According to PET-OMat-S (machine-learned potential), a neutral selenium-site vacancy (VSe) in tetragonal Ba₂CdSe₂F₂ (No. 115) (relative to the pure elements, supercell of 28 atoms) has a ΔE_f of 2.7 eV.

At the HSE level, a neutral gold-site vacancy (VAu) (site 4 of 4) in tetragonal Ba₂Au₅Ge₃ (No. 115) (relative to the pure elements, supercell of 30 atoms) (remark: doubtful: it includes the strain energy of another functional's geometry) shows a ΔE_f of 0.7 eV.

According to SevenNet-l3i5+D3(BJ) (machine-learned potential), a neutral bismuth-site vacancy (VBi) in orthorhombic Ga₂BiSbO₈ (No. 65) (relative to the pure elements, supercell of 48 atoms) has a ΔE_f of 10.2 eV.

According to r²SCAN, a neutral Nb vacancy in Ta2Nb2Mn (I4/mmm) (25-atom cell, from the pure elements) has a ΔE_f of 2.9 eV.

At the r²SCAN+rVV10+SOC level, a neutral Sn vacancy (next to 3 C and 1 Si) in Sn2Si7C (R3m) (40-atom cell, from the pure elements) (remark: doubtful: it includes the strain energy of another functional's geometry) shows a ΔE_f of 4.1 eV.

At the rSCAN level, a neutral germanium-on-magnesium antisite (GeMg) in antifluorite dimagnesium germanide (in the germanium-rich limit, using a cell of 24 atoms) shows a ΔE_f of 1.1 eV.

At the r²SCAN level, a neutral Fe vacancy in TiVFeCo (F-43m) (32-atom cell, from the pure elements) (remark: doubtful) shows a ΔE_f of 1.4 eV.

At the vdW-DF-C09 level, a neutral platinum-on-arsenic antisite (PtAs) in tetragonal Pt₅TlAs (No. 123) (relative to the pure elements, supercell of 28 atoms) (remark: doubtful: it includes the strain energy of another functional's geometry) shows a ΔE_f of 2.1 eV.

According to MACE-MPA-0+D3(BJ) (machine-learned potential), a neutral zinc-site vacancy (VZn) in orthorhombic Rb₂ZnGe (No. 63) (relative to the pure elements, supercell of 32 atoms) has a ΔE_f of 0.9 eV.

According to PET-OMat-S (machine-learned potential), a neutral mercury-on-zinc antisite (HgZn) (site 2 of 2) in tetragonal Hg₃Zn₄S₇ (No. 119) (relative to the pure elements, supercell of 28 atoms) has a ΔE_f of 1.4 eV.

According to optB88-vdW, neutral interstitial lithium (Liᵢ) in triclinic Ge₃SSeTe (No. 1) (relative to the pure elements, supercell of 36 atoms) (remark: doubtful: it includes the strain energy of another functional's geometry) has a ΔE_f of 0.4 eV.

At the BEEF-vdW level, a neutral Fe vacancy (site 2 of 2) in HfFe6Ga6 (Immm) (26-atom cell, from the pure elements) (remark: doubtful: it includes the strain energy of another functional's geometry) shows a ΔE_f of 1.6 eV.

According to GGA-PBEsol, a neutral lanthanum-site vacancy (VLa) (8-fold site) in tetragonal La₃Sn₄Bi (No. 140) (relative to the pure elements, supercell of 32 atoms) has a ΔE_f of 2.5 eV.

At the PET-OMat-S (machine-learned potential) level, a neutral bismuth interstitial (Biᵢ) in tetragonal CuHf₂Bi₃ (No. 115) (relative to the pure elements, supercell of 24 atoms) shows a ΔE_f of 0.8 eV.

At the N12 level, a neutral iridium-site vacancy (VIr) in monoclinic IrNiSe₄ (No. 12) (relative to the pure elements, supercell of 36 atoms) (remark: doubtful: it includes the strain energy of another functional's geometry) shows a ΔE_f of 1.6 eV.

At the r²SCAN level, a neutral C interstitial in Ag5Al4 (I4/mmm) (27-atom cell, Al-rich) shows a ΔE_f of 1.8 eV.

At the LAK level, a neutral iodine interstitial (Iᵢ) in orthorhombic InPb₂I₅ (No. 69) (relative to the pure elements, supercell of 32 atoms) (remark: doubtful: it includes the strain energy of another functional's geometry) shows a ΔE_f of 2.2 eV.

According to r²SCAN, a neutral platinum-site vacancy (VPt) (10-fold site) in orthorhombic MoPt₂Ge₃ (No. 26) (relative to the pure elements, supercell of 24 atoms) has a ΔE_f of 1.6 eV.

According to r²SCAN+rVV10, a neutral La vacancy in La2Ni9Si (Cmmm) (36-atom cell, from the pure elements) has a ΔE_f of 4.8 eV.

According to vdW-DF3-opt2, a neutral phosphorus-site vacancy (VP) (5-fold site) in tetragonal Sr₂ScPd₇P₃ (No. 119) (relative to the pure elements, supercell of 26 atoms) (remark: doubtful: it includes the strain energy of another functional's geometry) has a ΔE_f of 2.5 eV.

At the optB88-vdW level, a neutral tellurium-site vacancy (VTe) (site 2 of 3) in monoclinic indium(II) telluride (No. 12) (in the indium-rich limit, using a cell of 36 atoms) (remark: doubtful: it includes the strain energy of another functional's geometry) shows a ΔE_f of 1.0 eV.

According to HSE, a neutral zirconium interstitial (Zrᵢ) in hexagonal Zr₅In₃ (No. 193) (in the zirconium-rich limit, using a cell of 32 atoms) (remark: doubtful: it includes the strain energy of another functional's geometry) has a ΔE_f of 1.7 eV.

According to r²SCAN, neutral interstitial hydrogen (Hᵢ) in epsilon-dititanium nitride (No. 136) (in the titanium-rich limit, using a cell of 24 atoms) has a ΔE_f of -0.5 eV.

At the r²SCAN+SOC level, a neutral lanthanum-site vacancy (VLa) in triclinic lanthanum titanium trioxide (No. 2) (relative to the pure elements, supercell of 30 atoms) (remark: doubtful: it includes the strain energy of another functional's geometry) shows a ΔE_f of 4.5 eV.